| Crystal | Symmetry | Case | Theory | Remark | Work function [eV] | experiment |
|---|---|---|---|---|---|---|
| (001) cubic Rh-Sn compound RhSn surface | P2_13 | film thickness 10.3 Å | optB88-vdW | - | 4.6 | - |
| Na-Tl compound NaTl | - | (110) film, thickness of about 8 Å, with substitution of the outermost Na by Pb | r2SCAN meta-GGA | - | 3.8 | - |
| orthorhombic Pb2SnSe3 (lead tin selenide) | Immm | (100) surface plane, film thickness 10.7 Å | DFT (PBEsol) | doubtful | 4.2 | - |
| orthorhombic Pd2GaSb (palladium gallium antimonide) | Pmn2_1 | (100) surface plane, film thickness 7.4 Å | DFT (PBE) | - | 4.5 | - |
| W-Ir compound WIr | - | (100) film, thickness of about 11 Å, with substitution of the outermost Ir by Ni | DFT (PBEsol) | - | 4.8 | - |
| (010) B27 FeB surface | - | film thickness 8.8 Å | rev-vdW-DF2 | - | 5.1 | FeB (Pnma): work function = 3.6 eV |
| trigonal HfSeTe | P3m1 | sheet, number of layers: 3 | DFT (PBE) | doubtful | 4.9 | - |
| rhombohedral Zr3C2 (zirconium carbide) | R-3c | (0001) surface plane, film thickness 10.7 Å | r2SCAN meta-GGA | - | 4.4 | - |
| Hf2TiN3 | Immm | (001) surface, 9.4 Å film | DFT (PBEsol) | - | 3.4 | - |
| rhombohedral GaTlSeTe | R3m | sheet, number of layers: 4 | r2SCAN+D3(BJ) | doubtful | 5.0 | - |
| B2 ScAl | Pm-3m | (110) surface, 11.8 Å film | r2SCAN meta-GGA | - | 3.8 | - |
| (001) scheelite-type CrYO4 surface | - | film thickness 8.4 Å | DFT (PBEsol) | - | 4.9 | - |
| HfSTe | - | sheet | DFT (PBEsol) | doubtful | 4.8 | - |
| hexagonal TiMoGe2 (titanium molybdenum germanide) | P-6m2 | (010) surface plane, film thickness 7.6 Å | DFT (PBE) | - | 4.0 | - |
| (100) monoclinic ordered Zr0.5Ti0.5GeSi surface | C2 | film thickness 4.4 Å | r2SCAN meta-GGA | - | 4.2 | - |
| (10-10) α-PbMgNa2 surface | - | film thickness 13.4 Å | DFT-LDA | - | 3.0 | - |
| (11-20) rhombohedral W-Mo compound W6Mo surface | R-3 | film thickness 17.9 Å | MS2 | - | 4.5 | - |
| α-B | R-3m | (0001) surface, 4.2 Å film | r2SCAN meta-GGA | - | 5.2 | B (phase not stated): work function = 4.5 eV (photoelectric) |
| (010) alpha-Ga surface | - | film thickness 11.6 Å | PBE+rVV10L | - | 4.4 | Ga (orthorhombic, Cmce): work function = 4.2 eV |
| orthorhombic CoNiGe2 (cobalt nickel germanide) | Pmc2_1 | (010) surface plane, film thickness 17.9 Å | rev-vdW-DF2 | - | 4.7 | - |
| Co | - | (10-10) film, about 11 Å thick | DFT (PBE) | - | 4.7 | - |
| (100) orthorhombic V-Pt-Ni compound VPtNi surface | Imm2 | film thickness 6.6 Å | DFT (PBEsol) | - | 4.7 | - |
| orthorhombic PdNiGe2 (palladium nickel germanide) | Pmc2_1 | (010) surface plane, film thickness 6.0 Å | DFT (PBE) | - | 4.3 | - |
| (100) orthorhombic ordered Hf0.75Zr0.25N surface | Imm2 | film thickness 6.2 Å | DFT-LDA | - | 4.1 | - |
| monoclinic ordered Hf0.5Ti0.5Se2 | C2/m | sheet, layer count 1 | rVV10 | - | 5.4 | - |
| (10-10) trigonal Ti3CN2 surface | P-3m1 | film thickness 5.2 Å | DFT (PBEsol) | - | 3.8 | - |
| TiAs | P63/mmc | (11-20) surface, 5.5 Å film | r2SCAN+rVV10 | - | 4.4 | - |
| orthorhombic NiGe | Pnma | (010) surface, 5.1 Å film | PW91 | - | 4.5 | - |
| AgCd | P-6m2 | (11-20) surface, 9.0 Å film | DFT (PBEsol) | - | 4.2 | - |
| (110) NaCl-type SnSe surface | - | film thickness 6.4 Å | DFT (PBE) | - | 3.9 | SnSe (Pnma): work function = 3.9 eV |
| NbP | I41md | (110) surface, 10.6 Å film | DFT (PBEsol) | - | 4.0 | - |
| Rh | - | (111) film, thickness of about 11 Å, with substitution of the outermost Rh by Pt | DFT-LDA | - | 6.0 | - |